crystal & system & theory & remark & result \\
\hline
P_Se-substituted γ-InSe (R3m) at an P fraction of 6.25% on the Se site, 1.1×10²¹ cm⁻³ & bulk layered crystal, periodic array of neutral dopants, site beside 3 In (in its layer's lower half, along z), at the undoped r2SCAN+rVV10 lattice, site symmetry 3m, no spin-orbit coupling & LAK on r2SCAN+rVV10 geometries & not checked against measurements; another form is close in energy, and other methods may prefer it & fraction of spectral weight remaining in the unfolded band at the Fermi surface (FS) 60 %; P-derived fraction of the band at the Fermi level EF 22 %; pre-doping band weight on the replaced atom at EF 4.4 % \\
c-Ge (Fd-3m) at a substitutional Mg doping level of 6.8×10²⁰ cm⁻³ (atomic fraction 1.56%) & periodic array of neutral dopants, at the undoped r2SCAN lattice, no spin-orbit coupling, conduction band edge taken at L & HSE06 on r2SCAN geometries & not checked against measurements; the band is ill-defined at some k-points & fraction of spectral weight remaining in the unfolded band at the Fermi surface (FS) 61 %; Mg-derived fraction of the band at the Fermi level EF 2.6 %; pre-doping band weight on the replaced atom at EF 1.6 % \\